DFT results

amorphous InGaZnO4 of low density (5.24 g/cm³), In atom (neighbours O at 2.12, 2.14, 2.16, 2.16, 2.25 and 2.33 Å; nearest metal Ga at 3.08 Å; 4.63 Å from the defect) at an O vacancy (charge +1; the missing O was bonded to 1 In, 1 Ga and 1 Zn; nearest metals Ga at 1.7 Å, In at 2.2 Å, Zn at 3.0 Å, Zn at 3.4 Å and Zn at 3.8 Å) by LAK on r2SCAN geometries (remark: a learned potential made the glass; this form is never the stable one in HSE06) → s-like net spin within the atom's PAW radius -0.001 electrons, p-orbital spin population in the atom's PAW sphere -0.001 electrons, d spin density integrated over the atom's PAW sphere 0.000 electrons